First-principles data

Task: estimate the HISS+SOC result for the monoclinic scandium orthoniobate(1 1 0) surface (C2/m) (d_slab = 11.1 Å).
Answer: ionization potential 8.65 eV

Task: estimate the HSE result for the tetragonal AgCd2GaS4(1 0 0) surface (I-42m) (d_slab = 8.6 Å).
Answer: ionization potential 6.86 eV